detailed balance with unit sticking on optB88-vdW//rev-vdW-DF2 gives AlH(CH3)F on Al-terminated RuAl(100) (remark: the same calculation in rev-vdW-DF2 missed its lab check on binding energies) a base-10 logarithm of the desorption rate constant in s⁻¹ at 200 °C of -6.2, a base-10 logarithm of the desorption rate constant in s⁻¹ at 300 °C of -1.9 and a base-10 logarithm of the desorption rate constant in s⁻¹ at 400 °C of 1.0.

CCSD(T)//ωB97X-D3(BJ) gives electron-impact cracking of RuO2(OH) gas to RuO(OH)⁺ + O + 2e⁻ (remark: not checked against measurements; some of this molecule's thresholds have a large triples correction) a 0 K thermochemical threshold energy of 13.23 eV.

HSE predicts that substitutional Cd in diamond cubic elemental silicon (charge -1, spin 1/2, about Cs symmetry, nucleus: Si with 4 Si at 2.35 to 2.36 Å, 3.72 Å from the atom with the most spin) (remark: sensitive to the k-mesh; the isotropic part lacks core polarization) has an isotropic hyperfine constant a(²⁹Si) of -18.9 MHz and an axial spin-dipolar term b of the ²⁹Si A-tensor (A∥ = a_iso + 2b) of -4.40 MHz.

ωB97M-V//ωB97X-D3(BJ) gives gaseous CF3CF=CHF (name: (Z)-1,2,3,3,3-pentafluoropropene) an energy change on structural relaxation of the cation after vertical ionization of -0.52 eV.

rev-vdW-DF2 gives Al(hfac)(CH3)2 adsorbed on Rh(111) (hfac: hexafluoroacetylacetonate) (remark: a bond is so stretched that an adsorbate may be little more than its pieces; some starts fell apart, so it may be short-lived) a longest Al-O bond length in the adsorbate of 1.87 angstrom, a longest O-C bond length in the adsorbate of 1.40 angstrom, a max. C-C bond length (adsorbate) of 1.53 angstrom and a longest C-F bond length in the adsorbate of 1.36 angstrom.

r2SCAN+rVV10 gives tetrakis(tert-butoxo)hafnium adsorbed on a full inhibitor layer of butanal (bound by butanal → C4H8O*; 0.9 per nm²) on a-Si3N4 slab terminated by NH2 (4.3 nm⁻²) and NH (4.3 nm⁻²) (1.16 nm² of surface per supercell) (remark: crowded by its periodic images; one patch of a glass that a learned potential made; the slab has a lower form) a minimum interatomic distance between O of the adsorbed molecule and H of the substrate surface of 2.12 angstrom, a height of the precursor Hf atom above the topmost heavy atom of the undisturbed layer of -1.2 angstrom and a Q_Bader(adsorbate) of 0.00 e.

ωB97X-D3(BJ) predicts that gaseous MoCl3(NMe2)⁺ (doublet, cation of: trichloro(dimethylamido)molybdenum) has a length of the shortest bond between central Mo and ligand Cl of 2.178 angstrom, a longest centre–ligand distance r_max(Mo–Cl) of 2.194 angstrom, an interatomic distance d(Mo-N) of 1.822 angstrom, a smallest Cl–Mo–Cl bond angle of 110 deg, a widest Cl–Mo–Cl angle of 117 deg and a minimum Cl-Mo-N angle of 104 deg.

ωB97M-V/C-PCM//B3LYP-D4 gives Ge–H bond cleavage in the germanium cluster model Ge(GeH3)2F-H by OH⁻ in aqueous solution (associative attack at 1 molar etchant, with 3 more water molecules included explicitly) (remark: this method missed its lab check; no saddle was found, so a constrained structure stands in for it) a Gibbs free energy of TS2 (Ge–H bond cleavage) relative to the separated reactants at 25 °C of 90.3 kJ/mol.

r2SCAN+rVV10 gives an unsupported (11-20) nanosheet of 10 cation layers taken from the wurtzite polymorph of GaN (P6_3mc) (pristine surface) (remark: not checked against measurements) an ECN of cation layer 1 from each surface, averaged over the two sides of 3.0, an ECN of cation layer 2 from each surface, averaged over the two sides of 4.0, an ECN of cation layer 3 from each surface, averaged over the two sides of 4.0, an ECN of cation layer 4 from each surface, averaged over the two sides of 4.0 and an ECN of cation layer 5 from each surface, averaged over the two sides of 4.0.

PBEsol on rescaled r2SCAN geometries predicts that a freestanding [100]-oriented nanowire, 0.49 nm in diameter, of TaP (tantalum monophosphide) (space group I4_1md, No. 109) (4 atoms per unit cell, composition Ta2P2) (remark: not checked against measurements) has a formation energy per atom relative to the parent bulk crystal at 0 K of 2.011 eV atom⁻¹ and an energy relative to bulk, normalised to the nominal surface area (T = 0 K) of 2.54 J m⁻².

HSE06 on r2SCAN geometries predicts that an O atom (bonded to 1 Ga and 3 Zn; 3.89 Å from the defect) at an O vacancy (charge +2; the missing O was bonded to 2 In and 1 Zn; nearest metals In at 2.2 Å, Zn at 2.5 Å, Ga at 2.9 Å, In at 3.4 Å and Zn at 3.5 Å) in amorphous InGaZnO4 generated with a cooling rate of 3 K/ps (remark: such values missed their lab check; a learned potential made the glass) has a C_Q(¹⁷O) of -3.58 MHz.

r2SCAN with a full core hole gives an O atom (of a hydroxyl; neighbours In at 2.19 Å (which has 6 O), In at 2.20 Å (6 O); H at 0.983 Å; 0.98 Å from the defect) at interstitial H (charge +1; as a hydroxyl; nearest metals In at 2.4 Å, In at 2.8 Å, In at 2.8 Å, In at 2.9 Å and Ga at 3.0 Å) in amorphous In-Ga-Zn oxide (In:Ga:Zn = 4:1:1) (1 eV broadening, energy scale calibrated to ZnO's measured peak) (remark: not checked against measurements; a learned potential made the glass) an O K-edge σ_abs at peak 1 of 3 of 0.72 Mb, an O K-edge absorption cross section at the 2nd of 3 peaks of 0.80 Mb and an O K-edge XANES peak cross-section (peak 3 of 3) of 1.31 Mb.

r²SCAN gives silicon solute at the Σ9 (114)[1-10] coincidence-site-lattice symmetric tilt boundary in bcc tungsten (1 solute atom per 0.85 nm²) (remark: only its sign was checked against measurements) a Rice-Wang ΔW_sep per solute, no solute migration to a better surface site after cleavage (< 0 embrittling) of -1.06 eV and a ΔW_sep (solute at its as-cleaved surface site) of -0.20 J m⁻².

transition-state theory on rev-vdW-DF2//r2SCAN+rVV10 gives MoCl5 adsorbed on a full inhibitor layer of hexanethiol (bound by HexSH → C6H13S* + ½ H2; 5.6 per nm²) on bare (100) face of TiN (1.78 nm² slab cell, gas phase at 10 Pa) (remark: not checked against measurements; the adsorbed precursor is ionized, so this holds only at about one per cell; with estimated vibrations) a log₁₀ of the equilibrium fractional surface coverage of the undissociated molecule at 400 °C, reactions excluded of -8.7.

HSE06+rVV10 on r2SCAN+rVV10 geometries predicts that lone iron adatom on suspended monolayer 1H-WS2 with a tungsten monovacancy (adsorption site, 80-atom periodic sheet) has a highest occupied level relative to vacuum on the atom side of -6.18 eV and an E_LUMO vs. vacuum level on the side with the atom of -4.91 eV.

RPBE on r2SCAN+rVV10 geometries gives lone niobium adatom on suspended monolayer 1H-MoS2 with a molybdenum monovacancy (remark: the same calculation in r2SCAN+rVV10 missed its lab check) a binding strength at the deepest site, measured from the isolated atom (positive if bound) of 13.52 eV and an energy of the most strongly bound site measured from the adatom state on the pristine sheet of -11.36 eV.

r²SCAN gives Cr replacing Ge in zinc blende Ge0.5Si0.5 a number of unpaired electrons in the 0 charge state of 2, a number of unpaired electrons in the -1 charge state of 3, a local magnetic moment on the Cr atom in charge state 0, within its PAW sphere of 2.55 Bohr magnetons and a local magnetic moment on the Cr atom in charge state -1, within its PAW sphere of 2.74 Bohr magnetons.

r2SCAN+rVV10 gives a C atom (in C8H10O2Ru; bonded to 2 H, C and Ru; one of 2 alike) of reacted tricarbonyl(2,3-dimethylbutadiene)ruthenium (split into C8H10O2Ru (on Mo) and CO (on Mo)) on clean (110) surface of molybdenum (surface concentration Γ = 0.89 nm⁻²) (remark: other products may be lower) a d_min(C–H) of 1.08 angstrom, a maximum C–H bond length of 1.09 angstrom, a d(C–C) of 1.43 angstrom, a d_C-Ru of 2.25 angstrom and a height h above the top non-H atom of the adsorbate-free slab of 3.1 angstrom.

r²SCAN predicts that tungsten on Si sites in the tetragonal WSi2(110) / Ta-terminated WC-type TaN(0001) coincidence interface (0.71 nm² per antisite atom, 4:9 surface unit cells, rotation angle 0.2°, misfit strains of 3.1% and 2.3% taken up by TaN) (remark: this method missed its lab check; an idealized interface, with no sites tried inside the TaN; the host has moments that may be an artifact; the conductor would break within itself first) has a Rice–Wang ΔW per antisite atom segregated to the TaN fracture surface (negative if embrittling) of 2.12 eV and an areal change in work of separation, antisite atom on the TaN fracture surface of 0.48 J m⁻².

CCSD(T)//ωB97X-D3(BJ) gives dissociative electron attachment to gas-phase SiHClBrI yielding SiClBrI⁻ + H (remark: not checked against measurements) a 0 K thermochemical threshold energy of 0.62 eV.

PBEsol on rescaled r2SCAN geometries gives an excess oxygen atom in a-Ta50N32O18 (one cell, deepest site, neighbors: Ta (2.04 Å), Ta (2.14 Å), Ta (2.15 Å), Ta (2.28 Å), ZPE excluded) (remark: not checked against measurements; a learned potential made the glass) an absorption energy per atom at the most stable site relative to triplet-state O2 gas of -4.45 eV.

HSE predicts that interstitial O in bixbyite In2O3 (space group Ia-3) (charge +1, spin 1/2, about C1 symmetry, nucleus: In with 6 O at 2.08 to 2.21 Å, 3.15 Å from the atom with the most spin) (remark: the isotropic part lacks core polarization) has a smallest-magnitude principal value of the ¹¹⁵In hyperfine tensor of -25.7 MHz, an A(¹¹⁵In) principal value (second largest in magnitude) of -25.8 MHz and a largest-magnitude principal value of the ¹¹⁵In hyperfine tensor of -26.8 MHz.

PBEsol (partly with r2SCAN force constants) + T-matrix and Boltzmann transport predicts that Au replacing Zn in wurtzite zinc(II) oxide (space group P6_3mc, No. 186) (orientationally averaged, 1×10²⁰ cm⁻³ defects in the -1 charge state, Au displaced from the lattice site on relaxation, without phonon–carrier scattering) (remark: the same calculation in r2SCAN missed its lab check on dopants that give free carriers; the defect's scattering is probably a little low) has a lattice thermal conductivity κL at 300 K for a boundary mean free path of 20 nm of 7.83 W/(m·K), a lattice thermal conductivity κL at 300 K for a boundary mean free path of 100 nm of 12.4 W/(m·K) and a lattice thermal conductivity κL at 300 K for a boundary mean free path of 1000 nm of 16.9 W/(m·K).

DD-r2SCAN gives C in an interstitial position in m-hafnium dioxide (total magnetic moment 1 μB for q = -3 and 0 μB for q = -4, metastable configuration at q = -3) (remark: one charge is never the lowest (negative U); the same atoms are lower as another defect; an unsure charge correction; such values missed their lab check) a vertical luminescence energy for conduction-band electron capture, initial defect charge -3 of 0.79 eV and a vertical photoionization energy for electron emission from charge state -4 of 3.42 eV.